{"compound": "HfGaTe", "space_group": "P4/nmm, tetragonal", "method": "r2SCAN", "C11 [GPa]": 163, "C12 [GPa]": 81.5, "C13 [GPa]": 59.3, "C33 [GPa]": 121, "C44 [GPa]": 67.2, "C66 [GPa]": 96.2}
{"compound": "MgRh5Al6", "space_group": "Immm", "method": "r2SCAN", "remark": "metallic, and in good metals electrons carry most of the heat", "ratio of bulk modulus to shear modulus": 2.10, "longitudinal acoustic velocity [km s⁻¹]": 6.40, "transverse wave speed cT [km s⁻¹]": 3.45, "average elastic wave velocity vm [km s⁻¹]": 3.86, "ΘD [K]": 479, "minimum lattice thermal conductivity [W/mK]": 1.3}
{"compound": "C₂₆H₃₀Co₂N₁₆O₆", "space_group": "P1̄, triclinic", "method": "r2SCAN+rVV10", "in-plane mh* [m_0]": 13, "mdh* [m_0]": 7.0, "valence band effective density of states Nv at 300 K [per cm³]": 4.6e+20, "splitting between the top valence band and the next same-spin band [eV]": 0.05, "energy separation between the spin-up and spin-down valence-band maxima [eV]": 0.25}
{"compound": "YLa₂Cs₃O₆", "space_group": "C2/m, monoclinic", "method": "r2SCAN shifted to the HSE06 gap", "optical absorption edge at 1 μm⁻¹ (direct transitions only) [eV]": 4.13, "calculated onset energy in excess of the band gap Eg [eV]": 0.18, "optical absorption edge at 10 μm⁻¹ (direct transitions only) [eV]": 5.80, "linear absorption coefficient (direct transitions, 589 nm) [per μm]": 0.00, "maximum theoretical PV efficiency for a 0.5-micrometer-thick absorber (direct absorption only) [%]": 0.0}
{"compound": "InPd₄Mg₅", "space_group": "P4/mmm, tetragonal", "method": "r2SCAN", "electric field gradient Vzz at In [×10²¹ V/m²]": -1.15, "asymmetry parameter of the electric field gradient at In": 0.00, "magnitude of the In quadrupole coupling constant [MHz]": 21.6, "highest In NQR frequency [MHz]": 3.59}
{"compound": "Zn₉Au₁₁Cu₄", "space_group": "Cmmm, orthorhombic", "method": "r2SCAN", "DOS at EF [per eV per atom]": 0.25}
{"compound": "ScMgRbTe₃", "space_group": "P2₁/m, monoclinic", "method": "r2SCAN+rVV10", "shear modulus μ [GPa]": 14.7, "elastic modulus [GPa]": 35.9, "Poisson's coefficient ν": 0.22, "mass per unit volume [g/cm³]": 4.32, "bulk modulus (K) [GPa]": 19.9, "universal anisotropy factor AU": 0.94}
{"compound": "NiAs-type IrSn", "space_group": "P63/mmc", "method": "r2SCAN", "DOS at EF [per eV per atom]": 0.37}